Calculated properties

| Crystal | Case | Functional | Remark | IR intensity per cell with the field normal to the surface [km/mol] |
|---|---|---|---|---|
| α-cristobalite SiO2(101) with 4.9 single silanols per nm² | band of the Si-O stretch of OH bonded to Si (mixed with the motion of the slab's own bonds; bend of OH bonded to Si; one mode per cell) at the reacting site before the step O-HfCl3* + NH3 → O-HfCl2(NH2)* + HCl (earlier: HfCl4 binds at O-H and loses Cl as HCl), 1.6 nm² cell | PBEsol | not checked against measurements | 2.7 |